{"formula": "an isolated pair of neutral Lu and Re atoms", "case": "lowest electronic state found, spin-unrestricted", "xc": "scalar-relativistic MP2", "remark": "less sure, as one determinant describes the pair poorly; unlike r2SCAN's", "net number of unpaired spins at a separation of 2 Å": 0.00, "net number of unpaired spins at a separation of 2.2 Å": 2}
{"formula": "the reaction WOCl4* + Si* → WOCl3* + SiCl* on Si-terminated tetragonal WSi2(112) precovered with 12.1 O per nm²", "case": "1.24 nm² cell", "xc": "optB88-vdW//rev-vdW-DF2", "remark": "the same calculation in rev-vdW-DF2 missed its lab check on clean surfaces' barriers; the surface itself rearranges; it may split as it lands; the layer rearranges into a higher form than its reference, and a lower one may exist; the barrier may be far too high, as the path may not begin at the reactant's lowest pose; may include a further rebuilding of the surface; a lower path may have been missed", "transition-state energy relative to the separately adsorbed reactants [eV]": 5.06}